Formula, Space group, Functional, DOS at the Fermi level [per eV per atom]
Ti3ZrMgS8, R-3m, DFT-r2SCAN, 0.35
Ti4ZnInC2, P-6m2, DFT-r2SCAN, 0.48
La6As2TeS3, C2/m, r²SCAN+rVV10, 0.41
La3GaAl3, C2/m, DFT-r2SCAN, 0.51
In2Ag2Ba, I4/mmm, DFT-r2SCAN, 0.44
Ga5Cu7Zr, Imm2, DFT-r2SCAN, 0.27
Al2Mg7Ba3, R-3m, DFT-r2SCAN, 0.63
Y4GePS2, P2/m, DFT-r2SCAN, 0.21